Calculated properties

At the SevenNet-0 (machine-learned potential) level, MgZn5Te6 (P3m1) shows a formation energy of -0.56 eV per atom.
According to r²SCAN+rVV10, Zr2PdNiCu2In2 (P-4m2) has a formation energy of -0.47 eV per atom.
According to PET-OMAD-S (machine-learned potential), BaAg2SnSe2Te2 (Fmm2) has a formation energy of -0.57 eV per atom.
According to DFT (PBEsol), HgInPSe (R3m) has a formation energy of -0.22 eV per atom.